Calculations on the reaction Ru(acac)2(CO)2* → Ru(acac)2(CO)* + CO* on Ru(10-15) precovered with 1.2 acac per nm² (1.69 nm² cell, acac: acetylacetonate) with optB88-vdW//rev-vdW-DF2 (remark: the same calculation in rev-vdW-DF2 missed its lab check on clean surfaces' barriers) yield an energy barrier for the surface reaction from the adsorbed initial state of 0.41 eV.
With optB88-vdW//rev-vdW-DF2, we obtain for Rh(C<sub>2</sub>H<sub>4</sub>)<sub>2</sub>* dissociation into Rh(C<sub>2</sub>H<sub>4</sub>)* and C<sub>2</sub>H<sub>4</sub>* on Rh(100) (remark: the same calculation in rev-vdW-DF2 missed its lab check) an energy barrier for the surface reaction from the adsorbed initial state of 0.21 eV.